Simulation summary

Cu₅YO₄ [No. 13] by r2SCAN+rVV10 -> calculated density 5.84 g/cc, decomposition energy ΔEd (compound minus competing phases) 62 meV atom⁻¹, energy of cohesion 4.96 eV atom⁻¹